Simulation summary

Al2Pt in No. 225, CaF2 structure, [100] tensile test at a constant negative hydrostatic pressure of magnitude 2 GPa, other stresses relaxed, stress and strain zeroed at that pressure by GGA-PBEsol (remark: past the first instability in r2SCAN) -> σ_true (tension, ε = 55%) 35.9 GPa, σ_true (tension, ε = 57.5%) 35.6 GPa, σ_true (tension, ε = 60%) 35.0 GPa